Computed values

| compound | symmetry | system | method | remark | result |
|---|---|---|---|---|---|
| rhombohedral LaAlO3 | R-3c | Fe on Al's site | r²SCAN | - | number of unpaired electrons in the +2 charge state 3; number of unpaired electrons in the 0 charge state 5; number of unpaired electrons in the -1 charge state 4; Fe site-projected magnetic moment inside the PAW augmentation sphere, defect charge +2 2.54 Bohr magnetons; Fe site-projected magnetic moment inside the PAW augmentation sphere, defect charge 0 4.10 Bohr magnetons; Fe site-projected magnetic moment inside the PAW augmentation sphere, defect charge -1 3.59 Bohr magnetons |
| Al2O3 on the cation-terminated In0.5Ga0.5As(001) surface | - | O atom (bonded to 3 Al at 1.78 to 1.87 Å; 2.9 Å from the defect's centre; 2.3 Å into the amorphous Al2O3 from the interface) at a Ga dangling bond (backed by two As and one O) with added OH (charge 0; 0.2 Å into the amorphous Al2O3 from the interface) in a stack | PBEsol ΔSCF on HSE06 geometries | atoms' shifts narrowly missed their lab check; one small model of the interface; the alloy is an ordered stand-in | O 1s binding energy shift with respect to the same atom without the defect 0.15 eV; initial-state part of the defect-induced O 1s BE shift (same atom, with vs. without the defect) 0.23 eV; contribution of final-state screening to the oxygen 1s XPS shift compared with the same atom without the defect -0.08 eV |
| amorphous In-Ga-Zn oxide (In:Ga:Zn = 1:4:1) | - | O atom (bonded to 1 In, 1 Ga and 1 Zn at 1.80 to 2.39 Å), defect-free, quenched sample 8 | LAK on r²SCAN geometries | such values missed their lab check; a learned potential made the glass; the sign means little, as η is near 1 | C_Q(¹⁷O) 4.79 MHz |
| amorphous In-Ga-Zn oxide (In:Ga:Zn = 1:3:6) | - | O atom (bonded to 1 In, 1 Ga and 1 Zn; 3.11 Å from the defect) at an O vacancy holding two H (charge 0; as two H on metals; the missing O was bonded to 4 Zn; nearest metals Zn at 1.8 Å, Zn at 2.1 Å, Zn at 2.4 Å, Zn at 2.8 Å and Ga at 3.4 Å) | LAK on r²SCAN geometries | such values missed their lab check; a learned potential made the glass | C_Q(¹⁷O) 3.13 MHz |